DFT results

AgCuS (100) surface [Cmcm], film thickness 7.8 Å by DFT (PBEsol) -> electron affinity 4.11 eV